DFT results

Formula, System, Theory, Remark, Result
gas-phase ligand exchange between SiF4 and TiCl4 to form SiClF3 and TiCl3F, -, PBE0-D3(BJ)//ωB97X-D3(BJ), not checked against measurements, H(products) − H(reactants) at 298 K 29.4 kJ/mol
gas-phase ligand exchange PtH2(MeCp)(CH3) + BH3 → PtH3(MeCp) + BH2CH3, -, PBE0-D3(BJ)//ωB97X-D3(BJ), not checked against measurements, H(products) − H(reactants) at 298 K -82.5 kJ/mol
insertion reaction SnCl4 + SiHCl → Sn(SiHCl2)Cl3 in the gas phase, -, PW6B95-D3(BJ)//ωB97X-D3(BJ), -, H(products) − H(reactants) at 298 K -237.0 kJ/mol
gas-phase reaction Rh(hfac)(CO) + HCl → RhH(hfac)Cl(CO), hfac: hexafluoroacetylacetonate, ωB97M-V//ωB97X-D3(BJ), this method missed its lab check on transition metals' reaction enthalpies, "H(products) − H(reactants) at 298 K -106.3 kJ/mol; ΔrG(100 °C, 1 bar) -52.2 kJ/mol; ΔrG(200 °C, 1 bar) -37.4 kJ/mol; ΔrG(300 °C, 1 bar) -22.6 kJ/mol; ΔrG(400 °C, 1 bar) -8.0 kJ/mol"